Simulation summary

Si3Ge2Sn in No. 156 by PBE → DOS within ~0.2 eV of E_F 0.072 states/eV per atom
NbHfN2 in No. 123 by PW91 → DOS within ~0.2 eV of E_F 0.427 states/eV per atom, mean Fermi speed 8.570 10⁵ m/s
NiPdPtMn in No. 47 by PBEsol → DOS within ~0.2 eV of E_F 0.947 states/eV per atom, mean Fermi speed 3.083 10⁵ m/s, DOS spin polarization near E_F 7.07 %, largest local magnetic moment (spin contribution) 3.414 μ_B
Pt2Mo in No. 71 by PBEsol → DOS within ~0.2 eV of E_F 0.643 states/eV per atom, mean Fermi speed 5.094 10⁵ m/s
TaRuPb2O6 in No. 123 by PBEsol → DOS within ~0.2 eV of E_F 0.312 states/eV per atom, DOS spin polarization near E_F -37.39 %, largest local magnetic moment (spin contribution) 0.702 μ_B
CdHgSeTe in No. 160, lattice parameters set to HgZnSeTe values by PBE+D3 → DOS within ~0.2 eV of E_F 0.444 states/eV per atom, mean Fermi speed 5.899 10⁵ m/s
CuMgClBr3, two-dimensional (2D) nanosheet by PBEsol → DOS within ~0.2 eV of E_F 0.417 states/eV per atom, DOS spin polarization near E_F -40.62 %, largest local magnetic moment (spin contribution) 0.382 μ_B
Cu2TiZr in No. 38, biaxially strained by +1.6% in the (100) plane, cell otherwise fixed by PBEsol → DOS within ~0.2 eV of E_F 1.191 states/eV per atom, mean Fermi speed 1.927 10⁵ m/s, strain energy per atom 5.738 meV atom⁻¹, ⟨σ_∥⟩ (tension positive) 4.216 GPa